First-principles data

formula, space group, theory, result, experiment
orthorhombic NaBH₄ (sodium borohydride), #62, r2SCAN meta-GGA, bulk modulus B_0 22 GPa, NaBH4 (Fm-3m): bulk modulus = 15 GPa
cubic RbB₆ (rubidium hexaboride), #221, r2SCAN meta-GGA, calculated density 3.22 g/cc; energy above the lowest-energy combination of other phases -9 meV/atom; energy of cohesion 5.42 eV/atom; density of states at the Fermi level 0.19 per eV per atom, -